Calculated properties

transition-state theory on RPBE//r2SCAN+rVV10 run on OH-terminated α-quartz SiO2(0001) (geminal silanols, 9.7 OH/nm²), etch step (*O)2SiF2 + HF(g) + MeOH(g) → (*O)SiF3 + *OH + CH3OH(g) (HF breaking the Si-O back bond, with MeOH as the proton's relay), in-plane cell area of 1.44 nm² (remark: r2SCAN+rVV10 missed its lab check on barriers; a higher saddle may lie on the way; a lower path may exist; this method's largest rise lies between other states) finished: log10 of the elementary-step rate constant in s⁻¹ from the adsorbed state at T = 25 °C = -25.3, log10 of the elementary-step rate constant in s⁻¹ from the adsorbed state at T = 250 °C = -9.6, log10 of the elementary-step rate constant in s⁻¹ from the adsorbed state at T = 600 °C = -1.2
transition-state theory on r2SCAN+rVV10 run on OH-terminated β-Ga2O3(010) with 5.8 terminal OH/nm² plus 5.8 bridging OH/nm², reaction O-GaMe2* + O → O-GaOMe* + Me (ligand's substitution by a radical; following O-H* + GaMe3 → O-GaMe2* + CH4; the grafted Ga is bonded to one O and one OH of the surface), surface supercell of 1.37 nm² (remark: not checked against measurements; a lower path may exist) finished: log10 k_ads→TS (k in s⁻¹) at 100 °C = 7.8, log10 k_ads→TS (k in s⁻¹) at 200 °C = 8.9, log10 k_ads→TS (k in s⁻¹) at 300 °C = 9.6, log10 k_ads→TS (k in s⁻¹) at 400 °C = 10.1
transition-state theory on ωB97M-V//r2SCAN+rVV10 run on half-OH, half-H terminated Si(100)-(2×1) surface (one of each per dimer, every OH on the same side of the row), etch step (*Si)2(*SiH)Si(OH) + HF(g) + HF(g) → (*Si)2SiF(OH) + *SiH2 + HF(g) (HF breaking the Si-Si dimer bond, with a second HF as the proton's relay), cell area 1.18 nm² (remark: r2SCAN+rVV10 missed its lab check on barriers; a higher saddle may lie on the way; the surface is metastable, as it has a lower form) finished: log10 k_ads→TS (s⁻¹) at 25 °C, adsorbed state as reactant = -20.1, log10 k_ads→TS (s⁻¹) at 250 °C, adsorbed state as reactant = -5.6, log10 k_ads→TS (s⁻¹) at 600 °C, adsorbed state as reactant = 2.2
transition-state theory on HSE06-D3(BJ)//r2SCAN+rVV10 run on Ge(100)-(2×1), with one SH and one H on each dimer, and every SH on the same side of the row, reaction S-H* + SiH3(NiPr2) → S-SiH3* + HNiPr2 (first ligand exchange), 1.28 nm² cell (remark: r2SCAN+rVV10 missed its lab check on barriers) finished: log10 k_ads→TS (k in s⁻¹) at 100 °C = 7.5, log10 k_ads→TS (k in s⁻¹) at 200 °C = 8.4, log10 k_ads→TS (k in s⁻¹) at 300 °C = 9.1, log10 k_ads→TS (k in s⁻¹) at 400 °C = 9.5
transition-state theory on ωB97M-V//r2SCAN+rVV10 run on clean GaN(10-10), reaction NH3(g) → NH2* + H* (dissociative adsorption; NH2 goes to the Ga atom and H to the N atom) at two top atoms that face each other across a trough (bare Ga and bare N), 1.32 nm² cell (remark: r2SCAN+rVV10 missed its lab check on barriers) finished: log10 k_ads→TS (k in s⁻¹) at 700 °C = 11.9, log10 k_ads→TS (k in s⁻¹) at 900 °C = 12.1, log10 k_ads→TS (k in s⁻¹) at 1100 °C = 12.3